Computed values

Calculations on SrCa3Zn6Ga2 in R3m with HSE yield an E_form of -0.27 eV/atom.

Calculations on Ca2Os2SiGeC in Cm with GGA-PBEsol yield an E_form of -0.46 eV/atom.

With RPA@r²SCAN, we obtain for Hf3CO2 in Immm an E_form of -1.95 eV/atom.

With optB88-vdW, we obtain for TiNb3B4 in Cm (remark: doubtful: it includes the strain energy of another functional's geometry) an E_form of -0.79 eV/atom.

Calculations on TiAuZnIn in F-43m with r²SCAN+rVV10 yield an E_form of -0.16 eV/atom.

Calculations on CoAlSi in P21/m with r²SCAN yield an E_form of -0.38 eV/atom.

With RPA@r²SCAN, we obtain for Z-phase NbCrN an E_form of -0.83 eV/atom.

Calculations on InGa5AlSb7 in R3m with r²SCAN yield an E_form of -0.22 eV/atom.